Simulation summary

Within LC-ωPBE-D3(BJ)/SMD//B3LYP-D4, aqueous-phase rupture of the Al–N linkage in Al(OH)₂(H₂O)-NHAl(OH)₂(H₂O), a cluster mimicking AlN, by HF₂⁻ in the presence of NH₄⁺ (3 further explicit waters, etchant at 1 mol/L, its parts already together, a path on which the metal first binds the new group) (remark: this method missed its lab check; includes the metal's uptake of water; the metal may hold too few waters; forms with a further bridge, which can be much lower, were left out) is found to have a Gibbs energy of the product complex relative to the separated reactants (25 °C) of -93.0 kJ/mol.

Within ωB97M-V/C-PCM//B3LYP-D4, Si nitride Si-N scission by HF (Si(NHSiH₃)₂(NH₂)-NHSiH₃ cluster, aqueous phase) (3 further explicit waters, etchant at 1 mol/L, associative path) (remark: this method missed its lab check) is found to have a Gibbs energy of the product complex relative to the separated reactants (25 °C) of -68.9 kJ/mol.

the aqueous cleavage of the Si-Si bond of SiH-Si at a corner of a ten-atom cage cut from silicon and capped with H, as on a (111) face (a cluster model of silicon) by F⁻ (3 further explicit waters, etchant at 1 mol/L, associative path) was studied in ωB97M-V/SMD//B3LYP-D4 (remark: this method missed its lab check), where its Gibbs energy of the product complex relative to the separated reactants (25 °C) equals -6.6 kJ/mol.

the reaction in water in which HF, acting with acetic acid, cleaves the Si–O bond of a SiF₃-OSiH₃ cluster used to model SiO₂ (3 further explicit waters, etchant at 1 mol/L, its parts already together, associative path) was studied in ωB97M-V/SMD//B3LYP-D4 (remark: this method missed its lab check), where its Gibbs energy of the product complex relative to the separated reactants (25 °C) equals 6.3 kJ/mol.

Within ωB97M-V/C-PCM//B3LYP-D4, the Si-N bond-breaking reaction in wet etching of silicon nitride (modeled as a Si(OH)₃-N(SiH₃)₂ cluster) by aqueous HF₂⁻ with NH₄⁺ (3 further explicit waters, etchant at 1 mol/L, its parts already together, associative path) (remark: this method missed its lab check) is found to have a Gibbs energy of the product complex relative to the separated reactants (25 °C) of -15.1 kJ/mol.

Within ωB97M-V/C-PCM//B3LYP-D4, the aqueous cleavage of the In-P bond of InCl2(H2O)-PH2 (a cluster model of InP) by HCl (3 further explicit waters, etchant at 1 mol/L, its parts already together, a path on which the metal first binds the new group) (remark: this method missed its lab check; includes the metal's uptake of water; the metal may hold too few waters) is found to have a Gibbs energy of the product complex relative to the separated reactants (25 °C) of -52.3 kJ/mol.

Within PBE0-D3(BJ)/SMD//B3LYP-D4, OH⁻-mediated Si–N bond breaking in the Si(OH)₃-NH₂ cluster model of silicon nitride in water (1 further explicit water, etchant at 1 mol/L, associative path) (remark: this method missed its lab check; with so few waters the separated reactants lie too high, so the etchant seems too reactive) is found to have a Gibbs energy of the product complex relative to the separated reactants (25 °C) of -65.7 kJ/mol.

Within PBE0-D3(BJ)/SMD//B3LYP-D4, the aqueous cleavage of the Si-N bond of Si(NH2)2F-NH2 (a cluster model of silicon nitride) by water (3 further explicit waters, in pure water, associative path) (remark: this method missed its lab check) is found to have a Gibbs energy of the product complex relative to the separated reactants (25 °C) of -70.1 kJ/mol.